Simulation summary

Q: What does DD-r²SCANH with spin-orbit coupling give for Ba2SiSe2S2 (space group P21/m)?
A: The excess of the least direct gap over the band gap by DD-r2SCANH is 0.14 eV.

Q: What does DD-r²SCANH with spin-orbit coupling give for Rb3Sc2AlF12 (space group P31)?
A: The excess of the least direct gap over the band gap by DD-r2SCANH is 0.02 eV.

Task: estimate the DD-r²SCANH with spin-orbit coupling result for Ba7I2F12 (space group I4/mmm).
Answer: excess of the least direct gap over the band gap by DD-r2SCANH 0.00 eV

Q: What does DD-r²SCANH with spin-orbit coupling give for Lu4MgAl6O16 (space group C2/m)?
A: The excess of the least direct gap over the band gap by DD-r2SCANH is 0.05 eV.

Q: What does DD-r²SCANH with spin-orbit coupling give for AgBeAuO4 (space group Cmme)?
A: The excess of the least direct gap over the band gap by DD-r2SCANH is 0.03 eV.

Q: What does DD-r²SCANH with spin-orbit coupling give for Li2CdSnTe4 (space group I-42m)?
A: The excess of the least direct gap over the band gap by DD-r2SCANH is 0.02 eV.

Task: estimate the DD-r²SCANH with spin-orbit coupling result for MgCd3Te4 (space group P-43m).
Answer: excess of the least direct gap over the band gap by DD-r2SCANH 0.00 eV

Q: What does DD-r²SCANH with spin-orbit coupling give for calcite-type InBO3?
A: The excess of the least direct gap over the band gap by DD-r2SCANH is 0.52 eV.

Task: estimate the DD-r²SCANH with spin-orbit coupling result for RbF (space group P63/mmc).
Answer: excess of the least direct gap over the band gap by DD-r2SCANH 0.05 eV

Task: estimate the DD-r²SCANH with spin-orbit coupling result for GeSi5C6 (space group P3m1).
Answer: excess of the least direct gap over the band gap by DD-r2SCANH 1.51 eV

Q: What does DD-r²SCANH with spin-orbit coupling give for BaTa2O6 (space group Cmcm)?
A: The excess of the least direct gap over the band gap by DD-r2SCANH is 0.08 eV.

Q: What does DD-r²SCANH with spin-orbit coupling give for CaSnO3 (space group Pnma)?
A: The excess of the least direct gap over the band gap by DD-r2SCANH is 0.08 eV.

Q: What does DD-r²SCANH give for MgO (space group Fm-3m)?
A: The excess of the least direct gap over the band gap by DD-r2SCANH is 0.00 eV.

Q: What does DD-r²SCANH with spin-orbit coupling give for Ge5Te2S8 (space group P-4)?
A: The excess of the least direct gap over the band gap by DD-r2SCANH is 0.00 eV.

Q: What does DD-r²SCANH with spin-orbit coupling give for BaSn2TeSe2 (space group P-3m1)?
A: The excess of the least direct gap over the band gap by DD-r2SCANH is 0.00 eV.

Task: estimate the DD-r²SCANH with spin-orbit coupling result for Na2PbS2 (space group C2/c).
Answer: excess of the least direct gap over the band gap by DD-r2SCANH 0.29 eV